First-principles data

At the PBEsol+DMFT level, Sr incorporated on the La sublattice (Sr<sub>La</sub>) in LaNiO<sub>3</sub> in No. 167 (substitution level 1/8) shows a maximum dynamically screened moment of a d shell in the paramagnetic state of 0.473 Bohr magnetons and a maximum short-time (τ = 0) d-shell moment of 1.319 Bohr magnetons. At the DFT (PBEsol) level, BaCuSbSe<sub>3</sub>(010) in No. 11 (4.1 Å thick film) shows an electron affinity of 2.96 eV. At the r2SCAN meta-GGA level, MgHfPtZn(110) in No. 216 (6.8 Å thick film) shows a ⟨d<sub>NN</sub>⟩ of 2.697 angstrom, a vertical distance between the film's topmost and bottommost nuclei of 5.126 angstrom and a separation of the closest pair of atoms of 2.578 angstrom. At the DFT-LDA level, FeNi<sub>3</sub>P<sub>2</sub>(110) in No. 15 (13.5 Å thick film) shows an electronic density of states near the Fermi level (within about 0.2 eV) of 0.490 states/eV per atom. According to r2SCAN+D3(BJ)-ATM+SOC, Ag<sub>2</sub>Zn<sub>2</sub>Sn in No. 127 has an electronic density of states near the Fermi level (within about 0.4 eV) of 0.293 states/eV per atom. At the r2SCAN meta-GGA level, SrPdCuGe₂ in No. 119 shows an E<sub>f</sub> of -0.56 eV/atom. According to r2SCAN meta-GGA, Cs<sub>2</sub>OsO<sub>2</sub>F<sub>4</sub> in No. 139 has a calculated largest E<sub>g</sub> near the Fermi energy of 2.014 eV and a calculated energy gap between occupied and unoccupied states of 1.661 eV. According to DSH, BiSbSi<sub>3</sub>S<sub>9</sub> in No. 173 has a calculated VBM–CBM gap of 3.25 eV. At the WC level, MnFe<sub>4</sub>(0001) in No. 166 (12.1 Å thick film) (remark: doubtful: it includes the strain energy of another functional's geometry) shows a γ<sub>surf</sub> of 3.44 J m⁻². According to r2SCAN-L, Al incorporated on the Si sublattice (Al<sub>Si</sub>) in LaRh<sub>6</sub>Si<sub>3</sub>Sb in No. 187 (substitution level 1/9) (remark: doubtful: it includes the strain energy of another functional's geometry) has a substitutional energy of -0.03 eV. According to DFT (PBEsol), FeNi<sub>5</sub>Pt<sub>8</sub>In<sub>2</sub> in No. 69 has a volume of 14.0 Å³/atom. At the WC level, Ba<sub>3</sub>CaTe<sub>4</sub> in No. 13 shows a calculated largest E<sub>g</sub> near the Fermi energy of 1.452 eV and a calculated energy gap between occupied and unoccupied states of 1.452 eV. According to HSE06 hybrid DFT, the (10-11) surface of Ca3N2 in P-3m1 (8.9 Å film) has a γ<sub>surf</sub> of 0.73 J m⁻². According to r2SCAN meta-GGA, VCo<sub>4</sub>Al<sub>5</sub>(101) in No. 123 (11.0 Å thick film) (remark: doubtful) has a net spin moment of 0.26 μ_B/atom. At the DFT (PBEsol) level, the neutral Na vacancy (V<sub>Na</sub>) (4-fold site) in Na<sub>2</sub>CaP<sub>2</sub>O<sub>7</sub> (disodium calcium diphosphate) in No. 2 (48-atom supercell, referenced to the pure elements) shows a ΔE<sub>f</sub> of 4.57 eV. According to HSE06 hybrid DFT, the neutral Ba vacancy (V<sub>Ba</sub>) (5-fold site) in Ba<sub>2</sub>OFAt in No. 12 (simulation box of 30 atoms) has a calculated largest E<sub>g</sub> near the Fermi energy of 2.925 eV, a calculated energy gap between occupied and unoccupied states of 0.509 eV, a total magnetization of the cell of 2 Bohr magnetons and a largest on-site spin moment of 0.877 Bohr magnetons. At the PET-OMAD-S (machine-learned potential) level, TaNb<sub>3</sub>P<sub>4</sub> in No. 8 shows a bulk elastic modulus of 172 GPa. At the HSE06 hybrid DFT level, Sc<sub>4</sub>AlAs<sub>3</sub>Se<sub>3</sub> in No. 25 shows a calculated VBM–CBM gap of 2.16 eV. According to DFT (PBEsol), Au<sub>2</sub>Zn<sub>3</sub> in No. 164 has a volume of 16.9 Å³/atom. At the r2SCAN+SOC level, the neutral Ru vacancy (V<sub>Ru</sub>) (next to 9 Al, 1 Ni and 4 Ru) in Ru<sub>3</sub>NiAl<sub>6</sub> in No. 38 (30-atom supercell, referenced to the pure elements) (remark: doubtful: it includes the strain energy of another functional's geometry) shows a ΔE<sub>f</sub> of 2.18 eV. According to HSE06 hybrid DFT, MgGa<sub>2</sub> in No. 139 has a calculated VBM–CBM gap of 0.00 eV. At the vdW-DF-C09 level, Cu<sub>2</sub>HfSe<sub>3</sub> in No. 11 (remark: doubtful) shows a directional harmonic mean hole mass ⟨1/m<sub>h</sub>*⟩⁻¹ of 0.697 m_0. At the optPBE-vdW level, ScPdCuNi3 in R3m shows an electronic density of states near the Fermi level (within about 0.4 eV) of 1.244 states/eV per atom and an enthalpy of mixing ΔH<sub>mix</sub> from the F-43m end members ScPdNi<sub>4</sub> and ScPdCu<sub>4</sub> of 2.018 meV/atom. According to PET-MAD-S 1.6+D3(BJ) (machine-learned potential), the neutral As vacancy (V<sub>As</sub>) (site 2 of 2) in Nb<sub>2</sub>AsP in No. 5 (36-atom supercell, referenced to the pure elements) has a ΔE<sub>f</sub> of 3.88 eV.